First-principles data

We ran transition-state theory on r²SCAN-D4//PBE0-D3(BJ) on the gas-phase reaction V(NEtMe)4 + NH3 → V(NH2)(NEtMe)3 + HNEtMe (remark: not checked against measurements; the barrier from the reactants' complex may be much higher) and found that its log10 of the rate per molecule in s⁻¹ under 100 Pa of the co-reactant (200 °C) is -5.8, its log10 of the rate per molecule in s⁻¹ under 100 Pa of the co-reactant (300 °C) is -4.5 and its log10 of the rate per molecule in s⁻¹ under 100 Pa of the co-reactant (400 °C) is -3.6.